A vacancy (V_Si) in elemental silicon (charge -1, spin 1/2, about C2v symmetry, nucleus: Si with 4 Si at 2.35 to 2.36 Å, 3.99 Å from the atom with the most spin, mean of 4 alike) was studied in PBEsol on HSE06 geometries (remark: not the lowest state that a search found; the ground state is unsure), where its net spin on the atom (in its Voronoi cell) equals 0.017 electrons.
Within optB88-vdW//r²SCAN+rVV10, the reaction RuCpEt(CO)2 → RuC9H10O2* (in which the surface's Si-N bond parts; RuCpEt(CO)2 = dicarbonyl(cyclopentadienyl)(ethyl)ruthenium) at a full inhibitor layer of acetylacetone (enol) (bound by Hacac + NH2* → C5H7O2* + NH3; 3.4 per nm²) on a-Si3N4 with 4.3 NH2/nm² and 4.3 NH/nm² (cell footprint 1.16 nm²) (remark: not checked against measurements; from a constrained structure, not a true saddle; its edge-sharing tetrahedra may be unusually reactive; one patch of a glass that a learned potential made; the slab has a lower form) is found to have a transition-state energy (relative to the separated reactants) of 4.55 eV, an activation barrier (from the adsorbed state) of 5.38 eV and a shift of the transition-state energy by the inhibitor (inhibited less uninhibited surface, each at its best site) of 4.31 eV.
Within ωB97M-V/SMD//B3LYP-D4, the aqueous cleavage of the Sn-O bond of Sn(OH)3-OSn(OH)3 (a cluster model of SnO2) by acid hydrolysis with H3O⁺ (2 further explicit waters, etchant at 1 mol/L, hydrolysis) (remark: this method missed its lab check; includes the metal's uptake of water; the metal may hold too few waters; forms with a further bridge, which can be much lower, were left out) is found to have an electronic energy of the reactant complex relative to the separated reactants of -156.1 kJ/mol, an electronic energy of the transition state relative to the separated reactants (Sn-O breaks) of -107.4 kJ/mol and an electronic energy of the product complex relative to the separated reactants of -110.4 kJ/mol.
Within DD-RSH-CAM, interstitial Co (Co_i) in o-hafnium(IV) oxide (No. 29) (remark: a lower state may be missing; this method missed its lab check on levels) is found to have an emission width at 300 K (hole capture at charge +1) of 0.71 eV.
Within r²SCAN-D4/SMD//B3LYP-D4, the aqueous cleavage of the Ge-H bond of GeH(GeH3)F-H (a cluster model of germanium) by OH⁻ (3 further explicit waters, etchant at 1 mol/L, associative path) (remark: this method missed its lab check; in ωB97M-V/SMD it lies below a neighboring minimum, so is no barrier from that side) is found to have a Gibbs energy of the third transition state relative to the separated reactants (H transfer, 25 °C) of 74.6 kJ/mol.
The reaction SnH4(g) → SnH3* + H* (dissociative adsorption) at the two atoms of one dimer (bare Ge and bare Ge) on clean Si(001)-(2×1) (cell cross-section 2.36 nm² parallel to the surface) was studied in r²SCAN+rVV10, where its Sn-Ge distance at the transition state (a bond that the reaction forms) equals 3.11 Å, its H-Ge distance at the transition state (a bond that the reaction forms) equals 1.66 Å, its Sn-H distance at the transition state (a bond that the reaction breaks) equals 2.00 Å and its lower bound on the transition state's imaginary frequency equals 72 cm-1.
Within optB88-vdW//rev-vdW-DF2, CH3CCH(a) → CH3CC(a) + H(a) on the Si-terminated (110) face of Mo5Si3 (remark: the same calculation in rev-vdW-DF2 missed its lab check) is found to have an activation barrier from the adsorbed reactant of 1.58 eV and an energy of the transition state relative to the gas-phase reactant of -1.02 eV.
an Rh atom inserted into amorphous Ti42Si8N50 (relaxation started from the biggest holes in the network, averaged over sites) was studied in RPBE on r²SCAN geometries (remark: not checked against measurements; a learned potential made the glass), where its solution energy (against bulk Rh) equals 0.48 eV.
an orthorhombic (Pca2_1) Hf0.5Zr0.5O2(111) ferroelectric capacitor with Ru(0001) electrodes at zero bias (6 cation planes thick, ordered alloy, hcp Ru strained to fit the film, abrupt single-domain model, polarization counted from cubic fluorite, with 1/2 O removed and 1/2 N added for each outermost cation at its top interface, polarized away from the top interface, at the interface that the polarization points away from) was studied in r²SCAN+rVV10 (remark: not checked against measurements), where its greatest height of the film's O beyond its outermost cations equals 0.77 Å.
the gas-phase dissociation HfF4(NCMe)⁺ (rearranged) → HfF4⁺ + MeCN (NCMe: acetonitrile) was studied in ωB97M-V//ωB97X-D3(BJ) (remark: not checked against measurements), where its dissociation energy at 0 K equals 3.72 eV.
Within ωB97X-D3(BJ), the pre-reaction complex of the gas-phase ligand exchange PtF6 + AlH(CH3)2 → PtHF5 + Al(CH3)2F (on the triplet surface) is found to have a Al-F distance (bond that the reaction forms) of 1.83 Å and a Al-F Mayer bond order (bond that the reaction forms) of 0.68.
an isolated Rh atom on Mo(110) with a (2×1) O superstructure (1/2 ML, triply coordinated hollow sites) was studied in r²SCAN+rVV10 (remark: this method missed its lab check on barriers; the adatom is metastable, as it's lower once it enters or rearranges the surface; a lower route may have been missed), where its hopping diffusion barrier in the second easiest direction equals 1.681 eV.
The initial uptake of SiCl4 with no inhibitor on bare Si(100)-p(2x2) slab with buckled dimers compared with an amorphous SiO2 slab terminated by 4.1 OH per nm² (under 10 Pa of precursor) was studied in transition-state theory on optB88-vdW//r²SCAN+rVV10 (no better than guessing on published processes) (remark: r2SCAN+rVV10 missed its lab check on sticking probabilities; first steps on ideal surfaces, not a film's selectivity; one patch of a glass that a learned potential made; the reference surface relaxed to a lower form; the slab has a lower form; this approach missed its lab check on selectivity; uptake on bare Si may be too low), where its log10 of the uptake rate on bare Si over that on SiO2 (400 °C) equals 6.2, its log10 of the uptake rate on bare Si over that on SiO2 (500 °C) equals 5.5 and its log10 of the uptake rate on bare Si over that on SiO2 (600 °C) equals 4.2.
an unsupported (0001) slab of corundum-type α-Ga2O3 (space group R-3c) containing 6 cation layers (reference cell for hkl: 5.0 × 5.0 × 13.4 Å, adsorbate loading per face: 2 H2O per 22 Å²) was studied in r²SCAN+rVV10 (remark: not checked against measurements; some molecules are loosely bound and turn easily; sensitive to the arrangement of H), where its magnitude of the difference between its faces' vacuum levels equals 0.00 eV and its change in ionisation energy from the bare film (from the bulk band edge, mean of both faces) equals 0.18 eV.
Within CCSD(T)//ωB97X-D3(BJ), the abstraction AlCl3(g) + CH3(g) → AlCl2(g) + CH3Cl(g) (remark: the same calculation in ωB97M-V missed its lab check on activation energies; the saddle lies below the separated products) is found to have an activation enthalpy at 298 K (from separated reactants, doublet path) of 136.2 kJ/mol.
Hf(N(CH3)2)3 adsorbed on Hf/N-terminated HfN(100) was studied in r²SCAN+rVV10//rev-vdW-DF2 (remark: the same calculation in rev-vdW-DF2 missed its lab check; the program warned about an electronic state), where its formation energy (against Hf(s), CH4(g), NH3(g) and H2(g)) equals 1.89 eV.
The reaction O-HfCl3* + H2O → O-HfCl2(OH)* + HCl (co-reactant's ligand exchange; following O-H* + HfCl4 → O-HfCl3* + HCl; the grafted Hf is bonded to one O and one OH of the surface) on α-cristobalite SiO2(101) with 4.9 single silanols per nm² (1.63 nm² cell) was studied in transition-state theory on RPBE//r²SCAN+rVV10 (remark: r2SCAN+rVV10 missed its lab check on barriers; the products lie above the transition state), where its log10 of the rate constant of crossing the barrier in s⁻¹ (from the adsorbed state, 400 °C) equals 8.0.
interstitial H in amorphous In-Zn oxide (In:Zn = 2:1) (168-atom sample no. 3) was studied in r2SCAN (remark: a learned potential made the glass; not checked against measurements; the RPA puts such levels lower in energy), where its transition level below conduction band (+1/-1, between each charge's most stable site, counting only the hydride at -1) equals -1.46 eV and its transition level below conduction band (+1/-1, between each charge's most stable site) equals -0.98 eV.
O-site C (C_O) in monoclinic zirconium(IV) oxide (charge +3, spin 1/2, on the O site with 3 Zr at a mean 2.09 Å, about C1 symmetry, nucleus: O with 1 C at 1.38 Å and 2 Zr at 2.21 to 2.23 Å, 1.38 Å from the atom with the most spin) was studied in DD-PBE0 on HSE06 geometries, where its isotropic ¹⁷O hyperfine coupling a equals -10.4 MHz, its axial ¹⁷O hyperfine coupling b (A∥ = a + 2b) equals -18.7 MHz, its quadrupole coupling eQVzz/h of ¹⁷O equals -7.17 MHz and its net spin on the atom (in its Voronoi cell) equals 0.107 electrons.
Within harmonic transition-state theory on rev-vdW-DF2, the reaction step IrF6* + Al(N(CH3)2)3* → IrF5* + Al(N(CH3)2)3F* on IrAl(110) with both Al and Ir in the terminating layer (remark: this method missed its lab check on barriers; the surface itself rearranges; only an estimate, as no saddle converged) is found to have a log10 of the forward rate constant in s⁻¹ (200 °C, per site at unit coverages) of 13.0, a log10 of the forward rate constant in s⁻¹ (300 °C, per site at unit coverages) of 13.1 and a log10 of the forward rate constant in s⁻¹ (400 °C, per site at unit coverages) of 13.1.
initially bare (110)-oriented rutile TiO2 after a surface uptake of 7.8 × 10¹⁴ HF/cm² (simulation cell with a 1.15 nm² cross-section parallel to the surface) was studied in r²SCAN+rVV10 (remark: a rebuilt layer, which a real surface needn't reach; sensitive to the slab's thickness), where its number of broken back bonds in the cell equals 6.
Within rev-vdW-DF2, the surface reaction CH3C(CH2)NH2_ads → CH3C(CH)NH2_ads + H_ads on NiAl(110), Al/Ni termination is found to have a C-H distance in the transition state (breaking bond) of 1.73 Å, a magnitude of the transition state's imaginary frequency (rigid slab) of 733 cm-1, a net Bader charge on the adsorbate in the transition state of -0.91 e and a zero-point correction to the forward barrier of -0.16 eV.
Within HSE06, an O vacancy near the interface of nitrided SiO2 on the polar faces of 4H-SiC (0.9 Å into the amorphous SiO2 from interface 1, the Si face, (0001), of 4H-SiC against nitrided SiO2, at a site bonded to 2 Si) (remark: one site in one model; a metastable level; this method missed its lab check) is found to have a transition level above valence band of 4H-SiC (+2/+1) of 0.46 eV, a transition level below conduction band of 4H-SiC (+2/+1) of 2.68 eV, a transition level above valence band of amorphous SiO2 (+2/+1) of 3.01 eV, a transition level below conduction band of amorphous SiO2 (+2/+1) of 4.46 eV, a transition level above valence band of 4H-SiC (+1/0) of 0.03 eV and a transition level below conduction band of 4H-SiC (+1/0) of 3.10 eV.
Within r²SCAN-D4/SMD//B3LYP-D4, F⁻ attack in aqueous solution that breaks the Si–Si bond of SiH2-Si on a (100)-type edge of a ten-atom silicon cage passivated with hydrogen (direct mechanism with no adduct intermediate, 3 additional explicit waters, etchant concentration 1 mol/L) (remark: this method missed its lab check) is found to have a Gibbs energy barrier at 25 °C (largest rise from the reactants or any minimum reached first) of 92.4 kJ/mol and a log10 of the Eyring rate per bond in s⁻¹ (25 °C, 1 mol/L of etchant) of -3.4.